At the r²SCAN level, α-CsHF$_2$ shows an enthalpy of formation of -2.41 eV/atom. In the lab, it shows a formation enthalpy of -904.2 kJ/mol (298 K).